1. interstitial H near the interface of amorphous Hf0.5Zr0.5O2 on amorphous SiO2, 0.1 Å into the amorphous Hf0.5Zr0.5O2 from interface 1, bonded to 1 O at charge +1, bonded to 1 Hf at charge -1: HSE (remark: one site in one model; includes a wider rearrangement of the stack; not converged with the cell's size; its depth differs with its charge; this method missed its lab check) trap energy ET − EV for the +1/-1 transition, with respect to the a-Hf0.5Zr0.5O2 valence band 3.61 eV, conduction band minimum of amorphous Hf0.5Zr0.5O2 minus the (+1/-1) charge transition level 1.70 eV, trap energy ET − EV for the +1/-1 transition, with respect to the a-SiO2 valence band 4.39 eV, conduction band minimum of amorphous SiO2 minus the (+1/-1) charge transition level 3.08 eV